We ran r²SCAN on H_i defect in amorphous In-Ga oxide, cation ratio In:Ga = 3:1 (H bound to a pair of In atoms at distances of 1.80 and 1.93 Å, q = -1, no O closer to H than the one at 2.34 Å) (remark: a learned potential made the glass; this method's wavenumbers just missed their lab check) and found that its highest harmonic wavenumber of H is 1790 cm-1 and its Bader charge of H is -0.43 e. We ran r²SCAN on interstitial H in amorphous In-Ga-Zn oxide (In:Ga:Zn = 1:3:6) (charge -1, with H bonded to Zn at 1.68 Å, Ga at 1.89 Å, and 2.42 Å from the nearest O) (remark: a learned potential made the glass; this method's wavenumbers just missed their lab check) and found that its highest harmonic wavenumber of H is 1475 cm-1 and its Bader charge of H is -0.49 e. When H at an interstitial site in amorphous In-Ga-Zn oxide (In:Ga:Zn = 2:2:1 at. ratio) (-1 charge state, H–Ga bond length 1.58 Å, shortest H···O distance 2.68 Å) is calculated with r²SCAN (remark: a learned potential made the glass; this method's wavenumbers just missed their lab check), the highest harmonic wavenumber of H is 1770 cm-1 and the Bader charge of H is -0.43 e. When a single H trapped at an O vacancy in amorphous Ga–Zn–O with an Ga:Zn cation ratio of 1:1 (defect charge +1, H lying 2.39 Å from the closest O and bound to Ga at 1.66 and 1.92 Å and to Zn at 2.21 Å) is calculated with r²SCAN (remark: a learned potential made the glass; this method's wavenumbers just missed their lab check), the highest harmonic wavenumber of H is 1638 cm-1 and the Bader charge of H is -0.48 e. When H at an interstitial site in amorphous In-Ga-Zn oxide (In:Ga:Zn = 3:1:2 at. ratio) (H bound to a pair of In atoms at distances of 1.90 and 1.95 Å, q = -1, no O closer to H than the one at 2.47 Å) is calculated with r²SCAN (remark: a learned potential made the glass; this method's wavenumbers just missed their lab check), the highest harmonic wavenumber of H is 1323 cm-1 and the Bader charge of H is -0.44 e. We ran r²SCAN on a single H trapped at an O vacancy in amorphous In–Ga–O with an In:Ga cation ratio of 2:1 (-1 charge state, H–Ga bond length 1.55 Å, shortest H···O distance 2.56 Å) (remark: a learned potential made the glass; this method's wavenumbers just missed their lab check) and found that its highest harmonic wavenumber of H is 1917 cm-1 and its Bader charge of H is -0.42 e. When H at an interstitial site in amorphous In-Ga-Zn oxide (In:Ga:Zn = 4:2:3 at. ratio) (H bound to a pair of In atoms at distances of 1.77 and 2.18 Å, q = -1, no O closer to H than the one at 2.38 Å) is calculated with r²SCAN (remark: a learned potential made the glass; this method's wavenumbers just missed their lab check), the highest harmonic wavenumber of H is 1558 cm-1 and the Bader charge of H is -0.43 e. We ran r²SCAN on H_O (one H on an O site) in amorphous In-Ga-Zn oxide with In:Ga:Zn = 10:1:1 (q = +1, d(H–Ga) = 1.63 Å, d(H–Zn) = 1.88 Å, d_min(H···O) = 2.70 Å) (remark: a learned potential made the glass; this method's wavenumbers just missed their lab check) and found that its highest harmonic wavenumber of H is 1672 cm-1 and its Bader charge of H is -0.45 e. When H at an interstitial site in amorphous In-Ga-Zn oxide (In:Ga:Zn = 1:3:2 at. ratio) (-1 charge state, H–In bond length 1.73 Å, shortest H···O distance 2.35 Å) is calculated with r²SCAN (remark: a learned potential made the glass; this method's wavenumbers just missed their lab check), the highest harmonic wavenumber of H is 1784 cm-1 and the Bader charge of H is -0.37 e. When H_O (one H on an O site) in amorphous In-Ga-Zn oxide with In:Ga:Zn = 2:1:1 (H bound to a pair of In atoms at distances of 1.83 and 2.09 Å, q = +1, no O closer to H than the one at 2.90 Å) is calculated with r²SCAN (remark: a learned potential made the glass; this method's wavenumbers just missed their lab check), the highest harmonic wavenumber of H is 1382 cm-1 and the Bader charge of H is -0.41 e. We ran r²SCAN on H_O (one H on an O site) in amorphous In-Ga-Zn oxide with In:Ga:Zn = 1:2:1 (+1 charge state, H–Ga bond length 1.61 Å, shortest H···O distance 2.64 Å) (remark: a learned potential made the glass; this method's wavenumbers just missed their lab check) and found that its highest harmonic wavenumber of H is 1652 cm-1 and its Bader charge of H is -0.47 e. When a single H trapped at an O vacancy in amorphous In–Zn–O with an In:Zn cation ratio of 1:3 (q = -1, d(H–Zn) = 1.64 Å, d(H–In) = 1.89 Å, d_min(H···O) = 2.59 Å) is calculated with r²SCAN (remark: a learned potential made the glass; this method's wavenumbers just missed their lab check), the highest harmonic wavenumber of H is 1694 cm-1 and the Bader charge of H is -0.44 e. We ran r²SCAN on interstitial H in amorphous InGaZnO4 (cooled at 3 K/ps) (charge -1, with H bonded to Ga at 1.59 Å, Zn at 1.76 Å, and 2.46 Å from the nearest O) (remark: a learned potential made the glass; this method's wavenumbers just missed their lab check) and found that its highest harmonic wavenumber of H is 1858 cm-1 and its Bader charge of H is -0.43 e. We ran r²SCAN on a single H trapped at an O vacancy in amorphous In–Ga–O with an In:Ga cation ratio of 1:1 (H bound to a pair of In atoms at distances of 1.75 and 1.93 Å, q = -1, no O closer to H than the one at 2.33 Å) (remark: a learned potential made the glass; this method's wavenumbers just missed their lab check) and found that its highest harmonic wavenumber of H is 1883 cm-1 and its Bader charge of H is -0.43 e. We ran r²SCAN on interstitial H in non-crystalline Ga2O3 (H bound to a pair of Ga atoms at distances of 1.64 and 2.02 Å, q = -1, no O closer to H than the one at 2.30 Å) (remark: a learned potential made the glass; this method's wavenumbers just missed their lab check) and found that its highest harmonic wavenumber of H is 1666 cm-1 and its Bader charge of H is -0.48 e. When H_O (one H on an O site) in amorphous In-Ga-Zn oxide with In:Ga:Zn = 3:1:1 (H bound to a pair of In atoms at distances of 1.82 and 1.99 Å, q = +1, no O closer to H than the one at 2.48 Å) is calculated with r²SCAN (remark: a learned potential made the glass; this method's wavenumbers just missed their lab check), the highest harmonic wavenumber of H is 1595 cm-1 and the Bader charge of H is -0.43 e. When interstitial H in amorphous Ga-Zn oxide (Ga:Zn = 1:2) (charge -1, with H bonded to Zn at 1.66 Å, Ga at 1.72 Å, and 2.53 Å from the nearest O) is calculated with r²SCAN (remark: a learned potential made the glass; this method's wavenumbers just missed their lab check), the highest harmonic wavenumber of H is 1699 cm-1 and the Bader charge of H is -0.47 e. We ran r²SCAN on H_O (one H on an O site) in amorphous In-Ga-Zn oxide with In:Ga:Zn = 2:3:1 (q = +1, d(H–Ga) = 1.60 Å, d(H–In) = 1.89 Å, d_min(H···O) = 2.53 Å) (remark: a learned potential made the glass; this method's wavenumbers just missed their lab check) and found that its highest harmonic wavenumber of H is 1950 cm-1 and its Bader charge of H is -0.44 e. We ran r²SCAN on an O vacancy holding one H in amorphous Ga-Zn oxide (Ga:Zn = 2:1) (charge -1, with H bonded to Ga at 1.61 Å, Ga at 1.75 Å, and 2.57 Å from the nearest O) (remark: a learned potential made the glass; this method's wavenumbers just missed their lab check) and found that its highest harmonic wavenumber of H is 1884 cm-1 and its Bader charge of H is -0.47 e. When H at an interstitial site in amorphous In-Ga-Zn oxide (In:Ga:Zn = 1:1:2 at. ratio) (H bound to a pair of Zn atoms at distances of 1.64 and 1.85 Å, q = -1, no O closer to H than the one at 2.53 Å) is calculated with r²SCAN (remark: a learned potential made the glass; this method's wavenumbers just missed their lab check), the highest harmonic wavenumber of H is 1493 cm-1 and the Bader charge of H is -0.43 e. We ran r²SCAN on H_O (one H on an O site) in amorphous In-Ga-Zn oxide with In:Ga:Zn = 4:1:1 (H bound to a pair of In atoms at distances of 1.79 and 2.39 Å, q = +1, no O closer to H than the one at 2.62 Å) (remark: a learned potential made the glass; this method's wavenumbers just missed their lab check) and found that its highest harmonic wavenumber of H is 1565 cm-1 and its Bader charge of H is -0.44 e. When a single H trapped at an O vacancy in amorphous In–Zn–O with an In:Zn cation ratio of 5:1 (q = +1, d(H–Zn) = 1.71 Å, d(H–In) = 1.79 Å, d_min(H···O) = 2.80 Å) is calculated with r²SCAN (remark: a learned potential made the glass; this method's wavenumbers just missed their lab check), the highest harmonic wavenumber of H is 1714 cm-1 and the Bader charge of H is -0.40 e. When H_O (one H on an O site) in amorphous In-Ga-Zn oxide with In:Ga:Zn = 2:1:3 (H bound to a pair of Zn atoms at distances of 1.61 and 1.80 Å, q = -1, no O closer to H than the one at 2.76 Å) is calculated with r²SCAN (remark: a learned potential made the glass; this method's wavenumbers just missed their lab check), the highest harmonic wavenumber of H is 1614 cm-1 and the Bader charge of H is -0.43 e. When H_i defect in amorphous In-Zn oxide, cation ratio In:Zn = 2:1 (H bound to a pair of In atoms at distances of 1.91 and 2.02 Å, q = -1, no O closer to H than the one at 2.71 Å) is calculated with r²SCAN (remark: a learned potential made the glass; this method's wavenumbers just missed their lab check), the highest harmonic wavenumber of H is 1392 cm-1 and the Bader charge of H is -0.49 e.